Simulation summary

| Formula | System | Functional | Remark | Result |
|---|---|---|---|---|
| bare NiAl (110) substrate | surface Al atom (bonded to 6 Ni and 2 Al, and to F and N of the adsorbate; 0.3 Å above the adsorbate-free surface's top heavy atom) beside reacted NF3 (split into N (on Al and Ni) and 3 × F (on Al)), 1.08 nm⁻² coverage | r²SCAN ΔSCF on r²SCAN+rVV10 geometries | its lab check passed, but had no case like this; other products may be lower | Al 2p3/2 relative binding energy (substrate line set to zero) 0.72 eV; Al 2p3/2 BE shift from the substrate line (initial-state part only) 0.32 eV; core-hole screening contribution to the Al 2p3/2 BE shift relative to the substrate signal 0.40 eV |
| a-Al<sub>2</sub>O<sub>3</sub> (7.2 OH/nm²) | surface Al atom (bonded to 6 O; 3.5 Å below the adsorbate-free surface's top heavy atom) beside intact adsorbed CH2, 0.90 nm⁻² coverage | PBEsol ΔSCF on r²SCAN+rVV10 geometries | one small patch, and a learned potential made the glass; the surface is metastable, as it has a lower form; at best metastable, as a reacted form is lower; a bond of the surface opens | Al 2p3/2 relative binding energy (substrate line set to zero) -0.02 eV |
| bare AlN(10-10) | surface Al atom (bonded to H and 3 N; 0.1 Å above the adsorbate-free surface's top heavy atom) beside reacted H2 (split into H (on N) and H (on Al)), coverage 1.08 per nm² | PBEsol ΔSCF on r²SCAN+rVV10 geometries | its lab check passed, but had no case like this; other products may be lower | Al 2p3/2 relative binding energy (substrate line set to zero) -0.26 eV |
| bare RuAl (110) substrate | surface Al atom (bonded to 6 Ru and Al, and to F of the adsorbate; 0.1 Å above the adsorbate-free surface's top heavy atom) beside reacted WF6 (split into F4W (on Al and Ru) and 2 × F (on Al and Ru)), 1.00 nm⁻² coverage | PBEsol ΔSCF on r²SCAN+rVV10 geometries | its lab check passed, but had no case like this; other products may be lower | Al 2p3/2 relative binding energy (substrate line set to zero) 0.79 eV |
| hydroxylated monoclinic HfO2(-111), with 2.3 terminal OH and 2.3 bridging OH per nm² | Al atom (bonded to 3 Cl, and to 2 O of the surface) of intact adsorbed AlCl3, coverage 0.76 per nm² | PBEsol ΔSCF on r²SCAN+rVV10 geometries | not checked against measurements | XPS chemical shift of Al 2p3/2 vs. Al bonded to 3 Cl in AlCl<sub>3</sub>(g) -3.08 eV |